Calculated properties

With TM, we obtain for a neutral platinum vacancy (V_Pt) (site 2 of 2) in Ta₅RhPt₄ intermetallic in No. 123 (40 atoms per supercell, pure elements as reference) (remark: doubtful: it includes the strain energy of another functional's geometry) a ΔEf of 4.0 eV.
With optB86b-vdW, we obtain for a neutral indium vacancy (V_In) (4-fold site) in copper bismuth indium selenide CuBiIn₄Se₈ in No. 160 (28 atoms per supercell, pure elements as reference) (remark: doubtful: it includes the strain energy of another functional's geometry) a ΔEf of 2.4 eV.
Calculations on a neutral aluminum vacancy (V_Al) in MgAg₆Al intermetallic in No. 123 (32 atoms per supercell, pure elements as reference) with HSE06 (remark: doubtful: it includes the strain energy of another functional's geometry) yield a ΔEf of 1.1 eV.
Calculations on a neutral oxygen vacancy (V_O) (next to 1 Ge, 1 Hf and 1 Sn) in SnHfGe₂O₈ in No. 12 (36 atoms per supercell, pure elements as reference) with r2SCAN+rVV10 (remark: doubtful: it includes the strain energy of another functional's geometry) yield a ΔEf of 4.8 eV.
Calculations on a neutral gallium-on-indium antisite (Ga_In) (site 2 of 3) in GaIn₂PAs₂ in No. 1 (36 atoms per supercell, pure elements as reference) with PET-OMat-S (machine-learned potential) yield a ΔEf of -0.1 eV.
With HSE06, we obtain for a neutral lead vacancy (V_Pb) (next to 1 As and 5 I) in Pb₄AsI₅ in No. 2 (30 atoms per supercell, pure elements as reference) (remark: doubtful: it includes the strain energy of another functional's geometry) a ΔEf of 2.5 eV.
With MS-PBEl, we obtain for a neutral cobalt-on-chromium antisite (Co_Cr) in chromium cobalt arsenide CrCo₅As in No. 123 (28 atoms per supercell, pure elements as reference) (remark: doubtful: it includes the strain energy of another functional's geometry) a ΔEf of 0.1 eV.
Calculations on a neutral carbon interstitial defect (Cᵢ) in hafnium aluminum nitride Hf₅Al₂N₃ in No. 166 (40 atoms per supercell, pure elements as reference) with OFR2 (remark: doubtful: it includes the strain energy of another functional's geometry) yield a ΔEf of 0.6 eV.
With r2SCAN, we obtain for a neutral vanadium vacancy (Vac_V) (next to 6 O) in V₃MgO₄F₄ in No. 6 (24 atoms per supercell, pure elements as reference) a ΔEf of 4.6 eV.
With SevenNet-0+D3(BJ) (machine-learned potential), we obtain for a neutral tellurium-on-sulfur antisite (Te_S) (site 5 of 5) in Mo₄S₅Te₃ in No. 6 (24 atoms per supercell, pure elements as reference) a ΔEf of 1.1 eV.
Calculations on a neutral Nb-on-In antisite in Nb4InSiC2 in P-6m2 (32-atom cell, from the pure elements) with PBEsol yield a ΔEf of 0.9 eV.
Calculations on a neutral tellurium-on-gallium antisite (Te_Ga) (next to 1 In, 1 Se and 2 Te) in a sheet of Ga₂In₆TeSe₇ (32 atoms per supercell, pure elements as reference) with AM05 (remark: doubtful: it includes the strain energy of another functional's geometry) yield a ΔEf of 2.0 eV.
With LDA, we obtain for a neutral nitrogen interstitial defect (Nᵢ) in Mg₁₄InSn intermetallic in No. 123 (32 atoms per supercell, pure elements as reference) (remark: doubtful: it includes the strain energy of another functional's geometry) a ΔEf of -2.0 eV.
With r2SCAN, we obtain for a neutral Sc-on-Al antisite in ScHfAl4 in F-43m (48-atom cell, from the pure elements) a ΔEf of 1.6 eV.
With r2SCAN, we obtain for a neutral aluminum-on-platinum antisite (Al_Pt) in Sr₃Pt₄Al₄ intermetallic in No. 121 (33 atoms per supercell, pure elements as reference) a ΔEf of 2.2 eV.
With HSE06, we obtain for a neutral gallium-on-aluminum antisite (Ga_Al) in gallium aluminum nitride Ga₂AlN₃ in No. 20 (48 atoms per supercell, pure elements as reference) (remark: doubtful: it includes the strain energy of another functional's geometry) a ΔEf of 1.9 eV.
With rVV10, we obtain for a neutral tungsten vacancy (V_W) (next to 1 S and 5 Se) in W₂Ta₂S₃Se₅ in No. 6 (24 atoms per supercell, pure elements as reference) a ΔEf of 3.9 eV.
Calculations on a neutral sulfur vacancy (V_S) (site 1 of 4) in ZnCd₅S₄Se₂ in No. 156 (36 atoms per supercell, pure elements as reference) with vdW-DF3-opt2 (remark: doubtful: it includes the strain energy of another functional's geometry) yield a ΔEf of 2.8 eV.
With r2SCAN+SOC, we obtain for a neutral barium vacancy (V_Ba) (site 2 of 2) in barium scandium tantalum oxide Ba₃Sc₂TaO₉ in No. 164 (30 atoms per supercell, pure elements as reference) a ΔEf of 10.2 eV.
Calculations on a neutral zirconium-on-gold antisite (Zr_Au) in Zr₄AuGa intermetallic in No. 124 (24 atoms per supercell, pure elements as reference) with PBEsol yield a ΔEf of 1.6 eV.
With HSE06, we obtain for a neutral rubidium vacancy (V_Rb) in rubidium europium oxide RbEuO₂ in No. 166 (28 atoms per supercell, pure elements as reference) (remark: doubtful: it includes the strain energy of another functional's geometry) a ΔEf of 3.1 eV.
Calculations on a neutral hafnium vacancy (V_Hf) (next to 3 S, 1 Se and 2 Te) in Hf₄S₅Se₂Te in No. 8 (24 atoms per supercell, pure elements as reference) with r2SCAN+D3(BJ) (remark: doubtful: the cell, or its vacuum, may be too small for this result) yield a ΔEf of 5.4 eV.
Calculations on a neutral cesium vacancy (V_Cs) in cesium lithium yttrium iodide Cs₂LiYI₆ in No. 225 (40 atoms per supercell, pure elements as reference) with r2SCAN yield a ΔEf of 4.7 eV.
Calculations on a neutral Mo vacancy (next to 5 Mo and 3 V) in VMo6 in R-3m (28-atom cell, Mo-rich) with PBEsol (remark: doubtful) yield a ΔEf of 3.8 eV.